Calculated properties

compound	case	method	remark	⁶⁷Zn quadrupolar coupling constant C_Q [MHz]	EFG asymmetry parameter η
a-InGaZnO4 (cooling rate 270 K/ps)	Zn atom (bonded to 4 O at 1.91 to 2.09 Å), defect-free, quenched sample 5	r2SCAN	such values missed their lab check; a learned potential made the glass	24.6	0.55